{"formula": "Sc2TiAlO6", "sg": "P4/mmm, #123", "xc": "rSCAN", "calculated VBM–CBM gap [eV]": 0.00}
{"formula": "ordered Mg0.5Zn0.5O", "sg": "P3m1, #156", "case": "ordered, space group P3m1, 17% unlike pairs", "xc": "DFT-PBEsol", "mass per unit volume [g/cm^3]": 4.264, "average nearest-neighbor distance ⟨dNN⟩ [Å]": 1.972, "a-axis length [Å]": 3.262, "c-axis length [Å]": 15.43}